First-principles data

Task: estimate the PBEsol result for Sn5S4Se (space group R-3m).
Answer: VRH shear modulus G 31.02 GPa, E_VRH 79.35 GPa, stiffness matrix element C11 100.0 GPa, stiffness matrix element C12 33.76 GPa, stiffness matrix element C13 46.99 GPa and stiffness matrix element C33 82.89 GPa

Q: What does MACE-MPA-0 (machine-learned potential) give for cubic MgScRuCu (space group F4̄3m)?
A: The enthalpy of formation is -0.24 eV per atom.

Task: estimate the PET-MAD-S 1.6 (machine-learned potential) result for monoclinic PbCdSn₂Se₄ (space group P2/m) (+0.75% uniaxial deformation along [100]) (remark: without LO-TO splitting).
Answer: highest Γ-point phonon frequency 147 1/cm

Q: What does PBEsol give for ilmenite-type zinc metatitanate (space group R3̄)?
A: The static εr is 26.0.
As measured, it has a static permittivity of 21 (ceramic, at microwave frequency).

Q: What does PET-OMat-S (machine-learned potential) give for K2TlIn3Br6 (space group C2)?
A: The incompressibility is 15 GPa.

Q: What does r2SCAN give for rhombohedral Al₂AsSb (space group R3m)?
A: The electron effective mass m* is 0.13 mₑ.

Task: estimate the B3LYP+SOC result for HgZn3Se4 (space group P-43m) (on the lattice of HgZn3S4).
Answer: lowest q = 0 optical phonon frequency ν_opt (minus sign if imaginary) 27.32 1/cm

Q: What does PBEsol give for hexagonal TiTaNb₄N₆ (space group P6̄m2)?
A: The V/N is 10.3 Å^3/atom.

Q: What does LDA give for rhombohedral PtTe (space group R3m)?
A: The electronic DOS in a window of about ±0.2 eV centered on the Fermi energy is 0.484 states/eV per atom.

Task: estimate the optB86b-vdW result for tetragonal TaIn₃ (space group I4/mmm).
Answer: electronic DOS in a window of about ±0.2 eV centered on the Fermi energy 0.344 states/eV per atom and ⟨vF⟩ 3.433 10⁵ m/s

Task: estimate the PET-OMAD-S (machine-learned potential) result for hexagonal LiSnP (space group P6₃mc) (remark: doubtful: it relaxed to a cell whose proportions differ from the given one's by over 8%; without LO-TO splitting).
Answer: highest Γ-point phonon frequency 333 1/cm

Q: What does r²SCAN-L give for cubic MgScCu₄ (space group F4̄3m)?
A: The enthalpy of formation is -0.22 eV per atom.